r2SCAN+rVV10 predicts that monoclinic Te8 Ti5 [C2/m, No. 12] has an orbital-resolved DOS at E_F for Ti 3d (eV⁻¹ per Ti atom) of 0.78, an orbital-resolved DOS at E_F for Te 5s (eV⁻¹ per Te atom) of 0.004 and an orbital-resolved DOS at E_F for Te 5p (eV⁻¹ per Te atom) of 0.082.